{"formula": "chrysoberyl (beryllium aluminum oxide)", "xc": "HSE06 hybrid DFT", "computed bandgap [eV]": 8.33, "experiment": "band gap 9.0 eV (chrysoberyl, single crystal)"}
{"formula": "KCo3O6", "sg": "Cmcm, #63", "xc": "r2SCAN meta-GGA", "volume per atom [Å^3/atom]": 12.8}
{"formula": "RbNaIn2F6", "sg": "Pc, #7", "xc": "HSE06 hybrid DFT", "computed bandgap [eV]": 4.62}
{"formula": "RaCu16Hg7Ge8S32", "sg": "P-42m, #111", "xc": "r2SCANh", "total magnetic moment per atom [μB per atom]": 0.00}
{"formula": "Sr6WO6F6(0001) slab", "sg": "R-3, #148", "xc": "r2SCAN+rVV10", "specific surface energy [J/m2]": 0.69}
{"formula": "lanthanum tantalate", "sg": "I41/a, #88", "xc": "HSE06 hybrid DFT", "computed smallest direct gap [eV]": 6.53, "computed band gap including spin-orbit coupling [eV]": 6.35}
{"formula": "Mg2Hg8SeS9", "sg": "P1, #1", "xc": "r2SCAN meta-GGA", "electronic part of the relative permittivity at the r²SCAN level": 7.35}
{"formula": "AlTi2Se4", "sg": "P21/m", "xc": "r2SCAN+rVV10", "sliding energy barrier [meV/Å^2]": 1.28, "barrier height for layer gliding (at the higher-barrier gap where there are two) [meV/Å^2]": 1.28}
{"formula": "WMo2C3", "sg": "R32, #155", "xc": "r2SCAN meta-GGA", "elastic shear modulus [GPa]": 269, "Young modulus [GPa]": 652}
{"formula": "MoSb2O8", "sg": "P21, #4", "case": "element: O", "xc": "r2SCAN meta-GGA", "O vacancy formation energy E_vac at the surface [eV]": 1.69}
{"formula": "Co3Si", "sg": "Cmmm", "xc": "r2SCAN meta-GGA", "total magnetic moment per atom [μB per atom]": 1.06}
{"formula": "LuZr2N", "sg": "P-3m1, #164", "xc": "r2SCAN meta-GGA", "density ρ [g/cm3]": 8.13, "cohesive energy per atom [eV/atom]": 6.10, "electronic DOS g(EF) [per eV per atom]": 0.411}
{"formula": "TbThPd", "sg": "P42/mcm, #132", "xc": "r2SCAN meta-GGA", "volume per atom [Å^3/atom]": 25.8}
{"formula": "erbium orthoborate", "sg": "R-3c, #167", "xc": "r2SCAN meta-GGA", "self-trapped hole (STH) binding energy [eV]": 0.77, "hole polaron level above the VBM [eV]": 2.06}
{"formula": "Ba4V2O8Te", "sg": "C2/m, #12", "case": "O monovacancy (v_O)", "xc": "the study of a defect (r2SCAN, against HSE06's band edges)", "defect formation energy for a midgap Fermi level, minimized over the allowed atomic chemical potentials [eV]": 0.57}
{"formula": "BiSbO2S", "sg": "P21, #4", "xc": "r2SCAN meta-GGA", "computed bandgap [eV]": 2.32}
{"formula": "Ba2HfTaO6", "sg": "P63/mmc", "xc": "r2SCAN meta-GGA", "computed smallest direct gap [eV]": 1.07}
{"formula": "Y11W12SbO48", "sg": "Cm", "xc": "HSE06 hybrid DFT", "remark": "the magnetic order is undecided", "total magnetic moment per atom [μB per atom]": 0.03}
{"formula": "Be2Ge2SbAs3", "sg": "C2, #5", "case": "H interstitial (H_i)", "xc": "the study of a defect (r2SCAN, against HSE06's band edges)", "defect formation energy for a midgap Fermi level, minimized over the allowed atomic chemical potentials [eV]": 2.09}
{"formula": "potassium tetratungstate", "sg": "P-3, #147", "xc": "r2SCAN meta-GGA", "total magnetic moment per atom [μB per atom]": 0.00}
{"formula": "Cs2AgYCl6", "sg": "Fm-3m, #225", "xc": "r2SCAN+rVV10", "density ρ [g/cm3]": 3.74, "energy relative to competing phases [meV per atom]": -17, "cohesive energy per atom [eV/atom]": 3.93}
{"formula": "K2CuV2O6(O2)", "sg": "P21, #4", "xc": "r2SCAN+U", "formation energy [eV/atom]": -1.93}
{"formula": "Hf4Pb2C3", "sg": "R-3m", "xc": "r2SCAN meta-GGA", "volume per atom [Å^3/atom]": 17.5}
{"formula": "Ba16CuAl6TaSb8S40", "sg": "P1, #1", "xc": "HSEsol", "computed bandgap [eV]": 1.87}
{"formula": "Ta3V2Si3B", "sg": "P63/mcm, #193", "xc": "DFT-LDA", "elastic shear modulus [GPa]": 154, "Young modulus [GPa]": 382}
{"formula": "MgZn2O3", "sg": "Immm, #71", "xc": "r2SCAN meta-GGA", "elastic shear modulus [GPa]": 90, "Young modulus [GPa]": 231}
{"formula": "Th2N", "sg": "P-3m1", "xc": "r2SCAN meta-GGA", "elastic shear modulus [GPa]": 55, "Young modulus [GPa]": 138}
{"formula": "Ba2O(O2)", "sg": "P4/nmm, #129", "xc": "r2SCAN meta-GGA", "volume per atom [Å^3/atom]": 18.7}
{"formula": "2H-TaS2", "sg": "P63/mmc", "case": "(0001) surface", "xc": "r2SCAN+D4", "specific surface energy [J/m2]": 0.14}
{"formula": "ZnBeO2", "sg": "Pna21", "xc": "HSE06 hybrid DFT", "computed bandgap [eV]": 4.76}
{"formula": "CaReO4", "sg": "Cmcm", "xc": "r2SCAN meta-GGA", "total magnetic moment per atom [μB per atom]": 0.00}
{"formula": "CsTi2W7Si18N36", "sg": "P-6m2, #187", "xc": "r2SCAN meta-GGA", "total magnetic moment per atom [μB per atom]": 0.02}